First-principles data

zinc-blende AlP [F-43m], I on P's site by r2SCAN => Bader charge on I for defect charge state q = +2 -0.85 e, Bader charge on I for defect charge state q = +1 -0.84 e, Bader charge on I for defect charge state q = 0 -0.84 e
ordered Mg₀.₅Zn₀.₅Se [P4̄m2], I_Se defect, atomically ordered alloy by r²SCAN+rVV10 => Bader charge on I for defect charge state q = +1 -0.68 e
ordered AlSb₀.₁₂₅As₀.₈₇₅ [F4̄3m], I_As defect, ordered compound, not a random alloy, Wyckoff site 4b, 4 × Al at d_avg = 2.48 Å by r2SCAN => Bader charge on I for defect charge state q = +2 -0.84 e, Bader charge on I for defect charge state q = +1 -0.83 e, Bader charge on I for defect charge state q = 0 -0.82 e